We ran r2SCAN meta-GGA on a substitutional Li impurity at the Zn site in cubic ordered Mg0.125Zn0.875Se [No. 216] (chemically ordered alloy, 4b site, 4 Se neighbors, mean bond length 2.47 Å) and found that its lithium Bader net charge at a total defect charge of -1 is 0.87 e.
We ran optB88-vdW//rev-vdW-DF2 on the surface step AlH3(N(CH3)3)* → H* + AlH2(N(CH3)3)* on Cl-precovered Ir(111) (6.8 Cl per nm²) (A = 1.03 nm²) (remark: the same calculation in rev-vdW-DF2 missed its lab check on clean surfaces' barriers; an adsorbed state may be short-lived; it may split as it lands; the saddle has no imaginary mode on a rigid slab) and found that its activation energy (Ea) relative to the adsorbed reactant state is 0.16 eV.
When an In atom (with a share of the trapped electrons; neighbours O at 2.12, 2.19, 2.21, 2.27 and 2.34 Å; nearest metal In at 2.93 Å; 2.08 Å from the defect) at an O vacancy (charge 0; the missing O was bonded to 3 In and 1 Zn; nearest metals In at 2.0 Å, In at 2.1 Å, Zn at 2.5 Å, In at 2.7 Å and Zn at 2.9 Å) in amorphous In-Ga-Zn oxide (In:Ga:Zn = 3:1:1) is calculated with r2SCAN meta-GGA (remark: not checked against measurements; a learned potential made the glass; it may ionize in a larger cell; with the core hole its sign may differ), the ΔEB(In 1s, initial state) with respect to the pristine-film In average is 0.23 eV and the initial-state In 1s core-level binding energy shift relative to the same atom in the defect-free structure is 0.18 eV.
When a Si vacancy with added 3 H near the interface of SiO2 on the polar faces of 4H-SiC (0.7 Å deep in 4H-SiC, interface 1, Si-face (0001) 4H-SiC/SiO2) is calculated with r2SCAN meta-GGA (remark: one site in one model; the defect moves or rebonds away from this site; includes a wider rearrangement of the stack; not checked against measurements), the binding energy (positive if bound) relative to 3 separate atoms of interstitial H 7.0 Å into the 4H-SiC (Fermi level at the VBM of 4H-SiC) is 5.21 eV and the binding energy (positive if bound) relative to 3 separate atoms of interstitial H 7.0 Å into the 4H-SiC (Fermi level at mid-gap of 4H-SiC) is 11.07 eV.
When the reaction Ta(CH3)3Cl2* → Ta(CH3)2Cl2* + CH3* on Al-terminated Al3Ta(110) precovered with 7.2 CH3 per nm² (A = 1.4 nm²) is calculated with harmonic transition-state theory on RPBE//rev-vdW-DF2 (remark: the layer has a lower arrangement that the search missed; the barrier may be too high, as the path starts above the reactants' lowest state; the layer rearranges into a higher form than its reference, and a lower one may exist; a lower path may have been missed; only an estimate, as no saddle converged; may be too fast, as any rise to the separated fragments isn't counted; DFT didn't follow the whole path; the reactant is unbound in this method, so this means little), the log10 of the forward rate constant in s⁻¹ at 200 °C is -5.7, the log10 of the forward rate constant in s⁻¹ at 300 °C is -2.5 and the log10 of the forward rate constant in s⁻¹ at 400 °C is -0.2.
We ran r2SCAN meta-GGA on Ru diffusion along the coincidence interface between Cu (111) and Ti (0001) (heterointerface cell of 4:3 surface cells at 30°, Ti lattice strained to fit by -0.6% and -0.6%) (remark: this method missed its lab check; an idealized interface; metastable, as the host can rebuild around the defect; the defect probably lies lower away from the interface) and found that its Em(Ru_i) along [-101], interstitial or interstitialcy is 0.35 eV and its Em(Ru_i) along [1-21], interstitial or interstitialcy is 0.35 eV.
We ran rev-vdW-DF2 on a parallel bilayer of MoSi2N4 sliding from AbBcBbA BcCaCcB to AbBcBbA CaAbAaC stacking (under a vertical pressure of 4 GPa, sites lettered from the bottom, anions in capitals) (remark: not checked against measurements; this method probably binds layers somewhat too strongly) and found that its E_barrier for interlayer sliding is 25.17 meV per unit cell and its interlayer sliding barrier per unit area is 3.447 meV/Å^2.
We ran r2SCAN-D4//ωB97X-D3(BJ) on the protolytic elimination of H2 from SiH(CH3)3 + PH3 to form CH3Si(CH3)2PH2 in the gas phase and found that its enthalpy change of the reaction at 298 K is -16.5 kJ mol⁻¹.
When MoF6 adsorbed on fluorinated bixbyite In2O3(111) with 3.4 bridging F per nm² (adsorbed as the whole molecule, 0.56 per square nanometre) is calculated with r2SCAN+rVV10 (remark: at best metastable, as a reacted form is lower in r2SCAN+rVV10; a bond of the surface opens), the shortest F-In bond length between adsorbate and surface is 2.12 Å, the shortest Mo-O bond length between adsorbate and surface is 1.85 Å and the largest-magnitude change in Mo-F bond length on adsorption (signed) is 0.224 Å.
We ran r2SCAN meta-GGA on the complex formed by a substitutional F impurity at the O site and a substitutional Hf impurity at the Si site in low quartz (SiO2) (minimum-energy configuration at every charge state) (remark: not checked against measurements) and found that its defect relaxation volume in charge state +1 at EF = E_VBM is 9.1 Å^3, its relaxation volume of the defect with charge +1, electron chemical potential at the CBM is 24.0 Å^3, its dE_f/dε_∥ ((001) biaxial strain, tension positive, charge state +1, EF = E_VBM) is -40 meV/%, its dE_f/dε for uniaxial stress ∥ [100] (ε > 0 in tension, q = +1, EF = E_VBM, min. over orientations) is -57 meV/% and its strain coefficient of the formation energy (tension positive) for uniaxial loading along [100] with free lateral relaxation, most positive over orientations, charge +1, Fermi level at EV is 26 meV/%.
We ran r2SCAN with a full core hole on an O atom (neighbours Zn at 1.99 Å (which has 4 O), In at 2.21 Å (5 O), In at 2.26 Å (6 O), In at 2.35 Å (6 O)) in amorphous mixed oxide of indium, gallium and zinc in the atomic proportions 5:1:3 (melt-quench model no. 6, without defects, 1 eV smearing, energy calibration from the experimental ZnO peak position) (remark: not checked against measurements; a learned potential made the glass) and found that its O K-edge XAS peak cross-section (1st of 3 peaks) is 1.09 Mb, its σ_peak (O K-edge, 2nd of 3 peaks) is 0.76 Mb and its O K-edge XANES peak cross-section (peak 3 of 3) is 0.39 Mb.
When diffusion of interstitial B in hexagonal V2AlC [No. 194] is calculated with r2SCAN+rVV10 on rescaled r2SCAN geometries (remark: not checked against measurements), the Em in the (001) plane (w/o ZPE) is 0.81 eV and the Em in the (001) plane (incl. r2SCAN ZPE) is 0.80 eV.
We ran r2SCAN-D4/SMD//B3LYP-D4 with no outer waters on the aqueous conversion of [In(C3H4N2)2(OH)(H2O)3]²⁺ (octahedral, singlet, ligand bound by 2 ring N, protonated at ring N ×2) to [In(C3H4N2)2(OH)(H2O)2]²⁺ (trigonal bipyramidal, singlet, ligand bound by 2 ring N, protonated at ring N ×2) (balanced by liquid water; ligand, in any protonation state: pyrazole) (remark: not checked against measurements) and found that its standard Gibbs energy change (ΔG°, 25 °C) is 26.4 kJ mol⁻¹.
We ran r2SCAN meta-GGA on B on C's site next to O on C's site in 3C-SiC [F-43m] (3C polytype, charge +1, Cs symmetry, atom: the defect's B, with 4 Si as neighbours) and found that its on-site force constant along the stiffest axis (all other atoms fixed) is 31.1 eV/Å², its on-site force constant along the intermediate principal axis (all other atoms fixed) is 27.4 eV/Å² and its on-site force constant along the softest direction (all other atoms fixed) is 21.5 eV/Å².
We ran DD-r2SCAN + one-dimensional multiphonon theory with HSE06 coupling on Sc on Hf's site next to a vacancy of O in HfZrO4 [Pc] (on the O site with 2 Hf + 2 Zr neighbours at a mean 2.19 Å, net spin 1 μB at charge 0 and 0 μB at charge -1, in a metastable form at charge 0) (remark: such values missed their lab check badly, and real capture can be far faster) and found that its electron trapping cross-section at room temperature, direct multiphonon mechanism, trap charge 0 before capture is 2.1e-18 cm².
When an ordered monolayer of the alkyne C10H18 (R-C≡CH → RCC* + ½ H2, R = octyl) on clean Ta(110) single-crystal surface (coverage 5.21 molecules nm⁻², 2 per surface cell) is calculated with optB88-vdW on rev-vdW-DF2 geometries (remark: this kind of calculation missed its lab check; such changes were mostly too negative; noisy by about 0.05 eV), the work function difference (coated minus uncoated) is -0.85 eV.